Computed values

tetragonal Sr2Ca2AsBiO [I4mm] was studied in HSE06, where its average volume per atom equals 26.9 Å³ per atom.
rhombohedral ZnCN2 (zinc carbodiimide) [R-3m] (uniaxial strain ε = -1% along [1-100]) was studied in r2SCAN+rVV10, where its average strain perpendicular to the loading direction equals 0.256 %.
Within PBEsol, rhombohedral BaMgC2N4 [R-3m] (remark: doubtful) is found to have a hole effective mass mh* harmonically averaged over directions of 1.024 m0.
Hf4Fe3Pt [P4/mmm] was studied in PBEsol, where its volumetric mass density equals 14.33 g/cm^3, its mean distance to the closest neighbouring atom equals 2.706 Å, its cell length a equals 3.076 Å, its lattice parameter c equals 13.18 Å and its avg. NN distance at the Pt site (14 neighbors) equals 3.012 Å.